Crystal, Space group, Case, Method, Remark, Result
B2 ScAg, Pm-3m, r2SCAN structure, DFT (r2SCAN), -, "specific Sharvin conductance, (001) plane 0.681 ×10¹⁵ S/m²; specific Sharvin conductance, (110) plane 0.767 ×10¹⁵ S/m²; specific Sharvin conductance, (111) plane 0.809 ×10¹⁵ S/m²"
Y4PdGa12, Im-3m, r2SCAN structure, DFT (PBEsol), -, "specific Sharvin conductance, (001) plane 0.280 ×10¹⁵ S/m²; specific Sharvin conductance, (110) plane 0.278 ×10¹⁵ S/m²; specific Sharvin conductance, (111) plane 0.282 ×10¹⁵ S/m²"
orthorhombic platinum silicide, -, "r2SCAN structure, axes b < a < c", DFT (r2SCAN), the lattice has imaginary phonons at 295 K in one or more functionals, "specific Sharvin conductance, (111) plane 0.451 ×10¹⁵ S/m²"
YNi4Si, Cmmm, with the a axis shorter than b, r2SCAN with spin–orbit coupling, not checked against measurements, "specific Sharvin conductance, (111) plane 0.658 ×10¹⁵ S/m²; orientation-averaged ballistic conductance per unit area 0.668 ×10¹⁵ S/m²"
CaNi2Si, P6_3/mmc, -, DFT (r2SCAN), not checked against measurements, "specific Sharvin conductance, (0001) plane 0.328 ×10¹⁵ S/m²; specific Sharvin conductance, (10-10) plane 0.914 ×10¹⁵ S/m²; specific Sharvin conductance, (11-20) plane 0.901 ×10¹⁵ S/m²; specific Sharvin conductance, (10-11) plane 0.870 ×10¹⁵ S/m²; orientation-averaged ballistic conductance per unit area 0.751 ×10¹⁵ S/m²"
β-NbPd3, -, "r2SCAN structure, axes c < a < b", LAK, -, "specific Sharvin conductance, (111) plane 0.434 ×10¹⁵ S/m²"
Ta2Be, I4/mcm, r2SCAN structure, DFT (PBEsol), -, "specific Sharvin conductance, (001) plane 0.804 ×10¹⁵ S/m²; specific Sharvin conductance, (100) plane 0.569 ×10¹⁵ S/m²; specific Sharvin conductance, (110) plane 0.598 ×10¹⁵ S/m²; specific Sharvin conductance, (101) plane 0.747 ×10¹⁵ S/m²; specific Sharvin conductance, (111) plane 0.720 ×10¹⁵ S/m²"
Zr5CSb3, P6_3/mcm, r2SCAN structure, r2SCAN with spin–orbit coupling, -, "specific Sharvin conductance, (0001) plane 0.337 ×10¹⁵ S/m²; specific Sharvin conductance, (10-10) plane 0.218 ×10¹⁵ S/m²; specific Sharvin conductance, (11-20) plane 0.222 ×10¹⁵ S/m²; specific Sharvin conductance, (10-11) plane 0.302 ×10¹⁵ S/m²"
Al3Ni, Pnma, -, LAK, not checked against measurements, "specific Sharvin conductance, (001) plane 0.474 ×10¹⁵ S/m²; specific Sharvin conductance, (100) plane 0.426 ×10¹⁵ S/m²; specific Sharvin conductance, (010) plane 0.537 ×10¹⁵ S/m²; specific Sharvin conductance, (110) plane 0.492 ×10¹⁵ S/m²; specific Sharvin conductance, (101) plane 0.457 ×10¹⁵ S/m²; specific Sharvin conductance, (011) plane 0.488 ×10¹⁵ S/m²"
ZrNiAl-type LaPtSn, -, r2SCAN structure, DFT (PBEsol), -, "specific Sharvin conductance, (0001) plane 0.231 ×10¹⁵ S/m²; specific Sharvin conductance, (10-10) plane 0.117 ×10¹⁵ S/m²; specific Sharvin conductance, (11-20) plane 0.120 ×10¹⁵ S/m²; specific Sharvin conductance, (10-11) plane 0.215 ×10¹⁵ S/m²"
Sc3Cu4Ge4, Immm, "r2SCAN structure, axes a < b < c", DFT (r2SCAN), -, "specific Sharvin conductance, (111) plane 0.290 ×10¹⁵ S/m²"
CaNiGe2, Cmcm, "r2SCAN structure, axes c < a < b", LAK, -, "specific Sharvin conductance, (001) plane 0.632 ×10¹⁵ S/m²; specific Sharvin conductance, (100) plane 0.526 ×10¹⁵ S/m²; specific Sharvin conductance, (010) plane 0.430 ×10¹⁵ S/m²; specific Sharvin conductance, (110) plane 0.529 ×10¹⁵ S/m²; specific Sharvin conductance, (101) plane 0.582 ×10¹⁵ S/m²; specific Sharvin conductance, (011) plane 0.624 ×10¹⁵ S/m²"
Rb5Cd2Tl11, Amm2, "r2SCAN structure, axes a < c < b", r2SCAN with spin–orbit coupling, -, "specific Sharvin conductance, (001) plane 0.0260 ×10¹⁵ S/m²; specific Sharvin conductance, (100) plane 0.113 ×10¹⁵ S/m²; specific Sharvin conductance, (010) plane 0.0263 ×10¹⁵ S/m²; specific Sharvin conductance, (110) plane 0.108 ×10¹⁵ S/m²; specific Sharvin conductance, (101) plane 0.105 ×10¹⁵ S/m²; specific Sharvin conductance, (011) plane 0.0264 ×10¹⁵ S/m²"
high-temperature LaIr2Si2, -, r2SCAN structure, DFT (r2SCAN), -, "specific Sharvin conductance, (001) plane 0.234 ×10¹⁵ S/m²; specific Sharvin conductance, (100) plane 0.575 ×10¹⁵ S/m²; specific Sharvin conductance, (110) plane 0.574 ×10¹⁵ S/m²; specific Sharvin conductance, (101) plane 0.554 ×10¹⁵ S/m²; specific Sharvin conductance, (111) plane 0.560 ×10¹⁵ S/m²"
LiCaGe2, Pnma, "r2SCAN structure, axes b < a < c", DFT (PBEsol), -, "specific Sharvin conductance, (111) plane 0.323 ×10¹⁵ S/m²"
Sc2BC2, I4/mmm, r2SCAN structure, LAK, -, "specific Sharvin conductance, (001) plane 0.588 ×10¹⁵ S/m²; specific Sharvin conductance, (100) plane 0.366 ×10¹⁵ S/m²; specific Sharvin conductance, (110) plane 0.389 ×10¹⁵ S/m²; specific Sharvin conductance, (101) plane 0.410 ×10¹⁵ S/m²; specific Sharvin conductance, (111) plane 0.417 ×10¹⁵ S/m²"
YNiGe2, Cmcm, "r2SCAN structure, axes a < c < b", r2SCAN with spin–orbit coupling, -, "specific Sharvin conductance, (001) plane 0.563 ×10¹⁵ S/m²; specific Sharvin conductance, (100) plane 0.545 ×10¹⁵ S/m²; specific Sharvin conductance, (010) plane 0.375 ×10¹⁵ S/m²; specific Sharvin conductance, (110) plane 0.541 ×10¹⁵ S/m²; specific Sharvin conductance, (101) plane 0.545 ×10¹⁵ S/m²; specific Sharvin conductance, (011) plane 0.557 ×10¹⁵ S/m²"
NbNiB2, Pnma, "r2SCAN structure, axes b < a < c", DFT (r2SCAN), -, "specific Sharvin conductance, (001) plane 0.198 ×10¹⁵ S/m²; specific Sharvin conductance, (100) plane 0.435 ×10¹⁵ S/m²; specific Sharvin conductance, (010) plane 0.372 ×10¹⁵ S/m²; specific Sharvin conductance, (110) plane 0.358 ×10¹⁵ S/m²; specific Sharvin conductance, (101) plane 0.376 ×10¹⁵ S/m²; specific Sharvin conductance, (011) plane 0.354 ×10¹⁵ S/m²"
Sr2Rh5B4, Fmmm, "r2SCAN structure, axes a < b < c", DFT (PBEsol), -, "specific Sharvin conductance, (001) plane 0.371 ×10¹⁵ S/m²; specific Sharvin conductance, (100) plane 0.409 ×10¹⁵ S/m²; specific Sharvin conductance, (010) plane 0.358 ×10¹⁵ S/m²; specific Sharvin conductance, (110) plane 0.406 ×10¹⁵ S/m²; specific Sharvin conductance, (101) plane 0.400 ×10¹⁵ S/m²; specific Sharvin conductance, (011) plane 0.387 ×10¹⁵ S/m²"
phi-AgIn2, I4/mcm, -, DFT (r2SCAN), not checked against measurements, "specific Sharvin conductance, (001) plane 0.807 ×10¹⁵ S/m²; specific Sharvin conductance, (100) plane 0.799 ×10¹⁵ S/m²; specific Sharvin conductance, (110) plane 0.737 ×10¹⁵ S/m²; specific Sharvin conductance, (101) plane 0.771 ×10¹⁵ S/m²; specific Sharvin conductance, (111) plane 0.788 ×10¹⁵ S/m²; orientation-averaged ballistic conductance per unit area 0.782 ×10¹⁵ S/m²"
Mg3Pt, P63/mmc, r2SCAN structure, LAK, -, "specific Sharvin conductance, (0001) plane 0.675 ×10¹⁵ S/m²; specific Sharvin conductance, (10-10) plane 0.659 ×10¹⁵ S/m²; specific Sharvin conductance, (11-20) plane 0.644 ×10¹⁵ S/m²; specific Sharvin conductance, (10-11) plane 0.686 ×10¹⁵ S/m²"
Cs5Hg19, I4/m, r2SCAN structure, hybrid DFT (HSE06), -, "specific Sharvin conductance, (001) plane 0.109 ×10¹⁵ S/m²; specific Sharvin conductance, (100) plane 0.179 ×10¹⁵ S/m²; specific Sharvin conductance, (110) plane 0.176 ×10¹⁵ S/m²; specific Sharvin conductance, (101) plane 0.152 ×10¹⁵ S/m²; specific Sharvin conductance, (111) plane 0.161 ×10¹⁵ S/m²"
RbC8, Fddd, "r2SCAN structure, axes a < b < c", DFT (PBEsol), -, "specific Sharvin conductance, (111) plane 0.412 ×10¹⁵ S/m²"
La4RuCd, F-43m, r2SCAN structure, DFT (r2SCAN), -, "specific Sharvin conductance, (001) plane 0.198 ×10¹⁵ S/m²; specific Sharvin conductance, (110) plane 0.197 ×10¹⁵ S/m²; specific Sharvin conductance, (111) plane 0.197 ×10¹⁵ S/m²"
YMgCu4, F-43m, -, DFT (r2SCAN), not checked against measurements, "specific Sharvin conductance, (001) plane 0.528 ×10¹⁵ S/m²; specific Sharvin conductance, (110) plane 0.585 ×10¹⁵ S/m²; specific Sharvin conductance, (111) plane 0.585 ×10¹⁵ S/m²; orientation-averaged ballistic conductance per unit area 0.570 ×10¹⁵ S/m²"
YNiIn2, Cmcm, "r2SCAN structure, axes a < c < b", DFT (r2SCAN), -, "specific Sharvin conductance, (111) plane 0.432 ×10¹⁵ S/m²"
CrB-type ZrAl, Cmcm, -, TASK, not checked against measurements, "specific Sharvin conductance, (111) plane 0.693 ×10¹⁵ S/m²; orientation-averaged ballistic conductance per unit area 0.569 ×10¹⁵ S/m²"
LuIrGe, Pnma, "r2SCAN structure, axes b < a < c", DFT (r2SCAN), -, "specific Sharvin conductance, (001) plane 0.206 ×10¹⁵ S/m²; specific Sharvin conductance, (100) plane 0.180 ×10¹⁵ S/m²; specific Sharvin conductance, (010) plane 0.244 ×10¹⁵ S/m²; specific Sharvin conductance, (110) plane 0.227 ×10¹⁵ S/m²; specific Sharvin conductance, (101) plane 0.207 ×10¹⁵ S/m²; specific Sharvin conductance, (011) plane 0.250 ×10¹⁵ S/m²"
Ti2AlC MAX phase, P6_3/mmc, r2SCAN structure, DFT (PBEsol), -, "specific Sharvin conductance, (0001) plane 0.180 ×10¹⁵ S/m²; specific Sharvin conductance, (10-10) plane 0.535 ×10¹⁵ S/m²; specific Sharvin conductance, (11-20) plane 0.509 ×10¹⁵ S/m²; specific Sharvin conductance, (10-11) plane 0.530 ×10¹⁵ S/m²"
Lu2Pt, Pnma, "r2SCAN structure, axes b < a < c", r2SCAN with spin–orbit coupling, -, "specific Sharvin conductance, (111) plane 0.321 ×10¹⁵ S/m²"
MgOs3B4, Cmcm, "r2SCAN structure, axes a < c < b", LAK, -, "specific Sharvin conductance, (111) plane 0.439 ×10¹⁵ S/m²"
YNiB4, I4/mmm, r2SCAN structure, hybrid DFT (HSE06), -, "specific Sharvin conductance, (001) plane 0.318 ×10¹⁵ S/m²; specific Sharvin conductance, (100) plane 0.327 ×10¹⁵ S/m²; specific Sharvin conductance, (110) plane 0.319 ×10¹⁵ S/m²; specific Sharvin conductance, (101) plane 0.339 ×10¹⁵ S/m²; specific Sharvin conductance, (111) plane 0.333 ×10¹⁵ S/m²"